{"compound": "triply charged cation [Ga(NH₃)₃(H₂O)₃]³⁺ in water", "system": "singlet with an octahedral ligand arrangement", "method": "B3LYP-D4/C-PCM with no outer waters", "Ga-NH3 coordination bond length [Å]": 2.035, "shortest gallium–water bond length [Å]": 2.080, "largest Ga–O_w bond distance [Å]": 2.085}